Simulation summary

Calculations on the reaction Al(OiPr)2* + F* + iPrOH(g) → Al(OiPr)3* + HF(g) at a top Al atom (originally bonded to 3 O and 3 F) on surface-fluorinated α-Al2O3(0001), 15.3 F nm⁻² (surface area of 1.37 nm² per cell) with rev-vdW-DF2//r²SCAN+rVV10 (remark: not checked against measurements; a state may be metastable) yield a ΔE of ligand uptake of 1.54 eV.

Calculations on the reaction Hf* + F* + Ga(NMe2)3(g) → Hf(NMe2)* + GaF(NMe2)2(g) at a top Hf atom (originally bonded to 6 F; already out on the surface, 6.3 Å from its lattice site) on fluorinated monoclinic HfO2(-111), with 18.3 F per nm² (in a rebuilt form of the surface, 1.31 nm² cell) with HSE06-D3(BJ)//r²SCAN+rVV10 (remark: not checked against measurements; includes a rearrangement of the surface; the surface has many rebuilt forms, and lower ones may exist; the surface is metastable, as it has a lower form) yield a ΔE of ligand uptake of 0.12 eV.

Calculations on the reaction Sc(acnac)2* + F* + Hacnac(g) → Sc(acnac)3* + HF(g) (acnac = 4-iminopent-2-en-2-olate) at a top Sc atom (originally bonded to 5 F) on (100) ScF3 at the fivefold site (surface area of 1.62 nm² per cell) with HSE06-D3(BJ)//r²SCAN+rVV10 (remark: not checked against measurements; a state may be metastable; crowded by its periodic images; includes a rearrangement of the surface) yield a ΔE of ligand uptake of 0.81 eV.

With RPBE//r²SCAN+rVV10, we obtain for the reaction CuCl(NH3)* + NH3(g) → CuCl(NH3)2* at a top Cu atom (originally bonded to 1 O) on clean Cu2O(111) (surface area of 1.24 nm² per cell) (remark: not checked against measurements; a state may be metastable; another spin state is close in energy; its electronic state is in doubt) a ΔE of ligand uptake of -0.48 eV.

Calculations on the reaction Fe* + Hhfac(g) → Fe(hfac)* + H* (on O) at a top Fe atom (originally bonded to 5 O) on clean α-Fe2O3(01-12) (surface area of 1.35 nm² per cell) with ωB97M-V//r²SCAN+rVV10 (remark: not checked against measurements) yield a ΔE of ligand uptake of -2.75 eV.

With HSE06-D3(BJ)//r²SCAN+rVV10, we obtain for the reaction Ga* + F* + Ga(NMe2)3(g) → Ga(NMe2)* + GaF(NMe2)2(g) at a top Ga atom (originally bonded to 3 N and 3 F) on GaN(0001) at θ(F) = 0.75 ML with respect to top-layer Ga (surface area of 1.40 nm² per cell) (remark: not checked against measurements; the polar slab has an unscreened field) a ΔE of ligand uptake of -0.95 eV.

With r²SCAN+rVV10, we obtain for the reaction Al* + NH3(g) → Al(NH3)* at a top Al atom (originally bonded to 6 F) on α-AlF3(01-12) at its sixfold site (1.92 nm² cell) (remark: not checked against measurements; a state may be metastable) a ΔE of ligand uptake of -1.89 eV.

With HSE06-D3(BJ)//r²SCAN+rVV10, we obtain for the reaction Hf(OiPr)3* + F* + iPrOH(g) → Hf(OiPr)4* + HF(g) at a top Hf atom (originally bonded to 6 F) on HfF4(100) slab (surface area of 1.52 nm² per cell) (remark: not checked against measurements; a state may be metastable) a ΔE of ligand uptake of 0.18 eV.